Simulation summary

Task: estimate the r2SCAN result for cleavage through a sheet of S on Cu sites in the (111) plane of Cu (Fm-3m) (18.09 S per nm² or 1 per primitive cell of the plane, neutral cell, cut between atomic planes 2.06 Å apart, with S in the crystal before cleaving) (remark: estimated from the stress that remains).
Answer: expansion perpendicular to the sheet 0.57 Å

Task: estimate the r2SCAN result for (111) cleavage through a layer of substitutional Nb on Al sites in aluminum (Fm-3m, No. 225) (Γ_Nb = 3.63 nm⁻² (1 per 4 primitive 2D cells), cell charge q = 0, cleavage between atomic planes spaced by 2.30 Å, pre-cleavage state with Nb in the host) (remark: estimated from the stress that remains).
Answer: expansion perpendicular to the sheet 0.10 Å